- Zr2TiV [Fm-3m]: r2SCAN minimum Zr–Ti interatomic distance 2.97 Å, minimum Zr–V interatomic distance 2.97 Å
- AgB2O4 [I-42d]: r2SCAN minimum B–O interatomic distance 1.45 Å, minimum Ag–O interatomic distance 2.08 Å
- CaNi3In2 [P6/mmm]: r2SCAN minimum Ni–In interatomic distance 2.58 Å, minimum Ca–In interatomic distance 3.16 Å
- Yb2Cu(SO4)2(TeO3)2 [P-1]: r²SCAN+U minimum S–O interatomic distance 1.46 Å, minimum Te–O interatomic distance 1.88 Å, minimum Cu–O interatomic distance 1.96 Å, minimum Yb–O interatomic distance 2.22 Å
- Mg3NbPt4 [P4/mmm]: r2SCAN minimum Mg–Pt interatomic distance 2.72 Å, minimum Nb–Pt interatomic distance 2.81 Å
- Pd8InGe2 [Immm]: r2SCAN minimum Pd–Ge interatomic distance 2.54 Å, minimum Pd–In interatomic distance 2.70 Å
- Y5Sb4Te [I4/mmm]: r²SCAN+rVV10 minimum Y–Sb interatomic distance 3.03 Å, minimum Y–Te interatomic distance 3.09 Å
- Hg3ZrSe2Cl6 [P-3m1]: r²SCAN+rVV10 minimum Zr–Cl interatomic distance 2.47 Å, minimum Hg–Se interatomic distance 2.52 Å